DFT-LDA run on YSc2O4 (Cmcm), substitutional P impurity at the O site (next to 2 Sc and 2 Y), sublattice concentration 1/24 (remark: doubtful: it includes the strain energy of another functional's geometry) finished: energy of substitution = 6.08 eV
EAM (force field) run on CoPtCu (I4mm), (100) facet, 5.3 Å thin film finished: surface energy per unit area = 2.45 J/m^2
r2SCAN+rVV10 run on Hf4Fe (I4/m), (100) facet, 3.8 Å thin film finished: workfunction = 3.88 eV
DFT (PBEsol) run on Cs2Hg3Se4 (C2/m), neutral Cs vacancy, 36-atom cell finished: average outward movement of the atoms coordinating the defect site = -0.179 angstrom, greatest distance moved by any host atom = 1.001 angstrom
DFT (r2SCAN) run on Ca2CuS3 (C2/m) finished: density of electronic states g(E) within roughly 0.4 eV on either side of the Fermi level = 0.120 states/eV per atom
DFT (r2SCAN) run on ordered Cd0.4Hg0.4Zn0.2Se0.6S0.4 (Cm) finished: harmonic mean of the directional hole effective masses = 0.159 mₑ, ΔH_mix relative to Cd2Hg2ZnS5 (Cm) and Cd2Hg2ZnSe5 (Cm) = 3.413 meV atom⁻¹
vdW-DF3-opt2 run on ordered W0.5Mo0.5SSe (Pmc21) finished: me* = 0.63 mₑ
hybrid DFT (HSE06) run on Rb2PdF6 (Fm-3m), (111) facet, 14.8 Å thin film finished: mean distance to the closest neighbouring atom = 2.157 angstrom, film thickness measured between the outermost atomic centers = 12.27 angstrom, minimum nearest-neighbour distance = 1.900 angstrom
DFT (r2SCAN) run on LaLuTa2O8 (P2) finished: a-axis length = 5.188 angstrom, lattice parameter b = 5.601 angstrom, unit-cell edge length c = 5.372 angstrom
r2SCAN+rVV10 run on Zr2TaRh (P4/mmm), (110) surface, 4.6 Å film finished: density of electronic states g(E) within roughly 0.2 eV on either side of the Fermi level = 1.013 states/eV per atom
DFT (r2SCAN) run on HfZrCN (I-4m2), (100) facet, 6.9 Å thin film finished: mean distance to the closest neighbouring atom = 2.242 angstrom, film thickness measured between the outermost atomic centers = 4.755 angstrom, minimum nearest-neighbour distance = 2.171 angstrom
DFT-LDA run on Tl2HSBr, (100) film, about 12 Å thick (on the ordered crystal's own axes) finished: ionization potential (IP) = 5.11 eV